Simulation summary

- 2×1-reconstructed (100) face of silicon with one hydrogen atom chemisorbed on every dimer atom, band of the Hf-N stretch of N bonded to two C and Hf (mixed with the rock of CH3 bonded to C; skeletal bend at N bonded to two C and Hf; 3 modes per cell) at the reacting site after the step Si-H* + Hf(NEtMe)4 → Si-Hf(NEtMe)3* + HNEtMe, 1.2 nm² per periodic cell: rev-vdW-DF2 (remark: the product may have lower forms) mean length of the stretching bonds 2.017 Å
- α-cristobalite SiO2(101) surface with 4.9 single silanol groups per nm², band of the O-H stretch of OH bonded to Hf (the highest in wavenumber of 3 such; one mode per cell) at the reacting site before the step Hf-O-H* + ZrCl4 → Hf-O-ZrCl3* + HCl (earlier: HfCl4 binds at O-H and loses Cl as HCl, then H2O replaces the grafted group's Cl with OH, releasing HCl (three times)), 1.6 nm² per periodic cell: DFT (PBEsol) mean length of the stretching bonds 0.964 Å
- hydroxylated α-Al2O3(0001), with 15.3 bridging OH per nm², band of the O-H stretch of hydrogen-bonded OH bonded to two Al (the lower in wavenumber of 2 such; one mode per cell) at the reacting site after the step O-H* + MoCl5 → O-MoCl4* + HCl, 1.4 nm² cell: DFT (PBEsol) (remark: the product may have lower forms) mean length of the stretching bonds 0.989 Å